DFT results

gaseous FeF(CO)4⁺, quintet, cation of: tetracarbonylfluoroiron / ωB97X-D3(BJ) (remark: a ground state's spin is unsure) / Hirshfeld atomic charge of Fe: 0.39 e / Hirshfeld atomic charge of F: -0.27 e / lowest carbonyl ligand Hirshfeld charge q(CO): 0.20 e / most positive Hirshfeld charge on a single CO ligand: 0.24 e / Hirshfeld atomic spin population of iron: 3.56 / Hirshfeld atomic spin population of fluorine: 0.25
[In(C6H4NO2)(H2O)4]²⁺ dissolved in water, octahedral, singlet, ligand bound by 1 carboxyl O and 1 ring N; ligand, in any protonation state: picolinate / B3LYP-D4/C-PCM with no outer waters / bond length r(O-H) at the H bearing the most positive charge: 0.974 Å / zero-point energy: 504.5 kJ/mol / co-ordination number of the indium centre: 6
wurtzite AlN co-doped with Zn (16.7% of cation sites) and Zr (16.7% of cation sites), (0001) film, +2% biaxial strain, one Al32Zn8Zr8N48 SQS / r²SCAN+rVV10 / average Z*_Born(Al) for directions perpendicular to c: 2.65 e / mean Z*33 of Al (3 ∥ c): 2.81 e / average Z*_Born(Zn) for directions perpendicular to c: 1.88 e / mean Z*33 of Zn (3 ∥ c): 1.99 e / average Z*_Born(Zr) for directions perpendicular to c: 3.89 e / mean Z*33 of Zr (3 ∥ c): 4.43 e
gaseous LuS, name: lutetium monosulfide / ωB97M-V without VV10//ωB97X-D3(BJ) (remark: not checked against measurements) / isotropic static electronic polarizability: 18.7 Å^3